First-principles data

1. KAg2PS4 [I-42m]: PET-OMat-S+D3(BJ) (machine-learned potential) (remark: without LO-TO splitting) top optical phonon 520 cm-1
2. Mg2Pb2SnS5 [R3m], at 2 GPa: PET-MAD-S 1.6 (machine-learned potential) (remark: without LO-TO splitting) top optical phonon 334 cm-1